DFT results

Q: What does DFT-HSE06 give for stannite-type Cu$_2$CdSnTe$_4$ (+0.75% uniaxial strain along [100])?
A: The calculated minimum direct energy gap is 0.720 eV, the strain energy is 0.190 meV atom⁻¹ and the stress along the uniaxial loading direction (positive for tension) is 0.264 GPa.